{"compound": "Sc3HfCu8", "space_group": "P4/mmm, No. 123", "system": "(201) facet", "method": "r2SCAN", "γ_surf [J/m²]": 1.65}
{"compound": "Ag3MgAu6Al2O6", "space_group": "Cm, No. 8", "system": "(10-1) facet", "method": "r2SCAN", "γ_surf [J/m²]": 0.87}
{"compound": "CdZnSn2N4", "space_group": "Pc", "system": "(210) surface", "method": "r2SCAN+rVV10", "remark": "may be polar", "γ_surf [J/m²]": 1.40}
{"compound": "HfAu", "space_group": "Cmcm, No. 63", "system": "(101) facet", "method": "r2SCAN", "γ_surf [J/m²]": 1.52}
{"compound": "CdGa15As15Po", "space_group": "Cm, No. 8", "system": "(110) facet", "method": "r2SCAN", "γ_surf [J/m²]": 0.52}
{"compound": "PtCu", "space_group": "P-6m2, No. 187", "system": "(20-21) facet", "method": "r2SCAN", "γ_surf [J/m²]": 1.83}
{"compound": "La3Bi5O12", "space_group": "I-43m, No. 217", "system": "(111) facet", "method": "r2SCAN", "γ_surf [J/m²]": 0.73}
{"compound": "Rb5SnO3", "space_group": "C2/m, No. 12", "system": "(021) facet", "method": "r2SCAN+rVV10", "remark": "perhaps lowered by a distortion", "γ_surf [J/m²]": 0.24}
{"compound": "TiTa4N5", "space_group": "P63/mmc, No. 194", "system": "(10-10) facet", "method": "r2SCAN", "γ_surf [J/m²]": 2.73}
{"compound": "Ba3Ca2Ge3", "space_group": "Cmcm, No. 63", "system": "(130) facet", "method": "r2SCAN", "γ_surf [J/m²]": 0.52}
{"compound": "CdZn3O4", "space_group": "Pmn21, No. 31", "system": "(010) facet", "method": "r2SCAN", "γ_surf [J/m²]": 0.99}
{"compound": "RbBaTaO4", "space_group": "P4/nmm", "system": "(001) surface", "method": "r2SCAN", "γ_surf [J/m²]": 0.17}
{"compound": "CsGa4O(OH)3F8", "space_group": "Cm, No. 8", "system": "(111) facet", "method": "r2SCAN", "γ_surf [J/m²]": 0.51}
{"compound": "Mo3N", "space_group": "Amm2", "system": "(100) surface", "method": "r2SCAN", "γ_surf [J/m²]": 2.09}
{"compound": "Os2SnSi3", "space_group": "C2221", "system": "(010) surface", "method": "r2SCAN", "γ_surf [J/m²]": 1.50}
{"compound": "Co2MnGe", "space_group": "Fm-3m", "system": "(110) surface", "method": "r2SCAN", "γ_surf [J/m²]": 2.06}